Computed values

Crystal  System  Functional  Remark  Result
adsorbed SiHCl₃ on the Si-terminated tetragonal-phase MoSi₂(112) slab with a preadsorbed CO coverage of 8.1 nm⁻²  simulation cell of 1.24 nm² in the surface plane  r²SCAN+rVV10//rev-vdW-DF2  the same calculation in rev-vdW-DF2 missed its lab check on clean surfaces; the surface itself rearranges; the layer rearranges into a lower form than its reference; an adsorbed state may be short-lived; the layer has a lower arrangement that the search missed; may include a further rebuilding of the surface  ΔE_ads (negative for stable adsorption) -0.43 eV; adsorption energy difference from the bare surface (positive if weaker) -0.02 eV
hydroxylated hexagonal La₂O₃(0001) (10.0 OH/nm²)  B atom (in B2H6; bonded to 4 H) of reacted B2H6 (rearranged), surface coverage 0.83 nm⁻²  r²SCAN ΔSCF on r²SCAN+rVV10 geometries  not checked against measurements; one of several forms of this termination; the surface is metastable, as it has a lower form; other products may be lower  ΔBE_initial-state(B 1s) vs. B bonded to 4 H and B in B₂H₆(g) -2.69 eV